Computed values

compound & symmetry & functional & remark & heat of formation [eV atom⁻¹] \\
\hline
MnCo$_{8}$ & I4/mmm & vdW-DF2 & doubtful: it includes the strain energy of another functional's geometry & 0.1 \\
Sc$_{3}$PtGa$_{5}$ & P-62m & r2SCAN+SOC & doubtful: it includes the strain energy of another functional's geometry & -0.9 \\